Computed values

half-Heusler NiSbZn by r2SCAN + spin-orbit coupling (remark: not checked against measurements) → total Fermi surface area, summed over both spins 30.5 Å⁻², mean Fermi velocity vF 9.02 ×10⁵ m/s, g(EF), electronic density of states per atom at the Fermi level 0.363 states/(eV atom)